{"compound": "amorphous SiO2 between Pt(111) electrodes", "system": "Pt atom (bonded to 1 Si at 2.29 Å and 9 Pt at 2.69 to 3.01 Å; 0.3 Å outside the electrode's outer plane) in a stack", "method": "r2SCAN ΔSCF", "remark": "atoms' shifts narrowly missed their lab check; one small model of the interface; the stack has a lower, rebuilt form", "core-level Pt 4f binding-energy shift (relative to the mean line inside the electrode) [eV]": 0.27}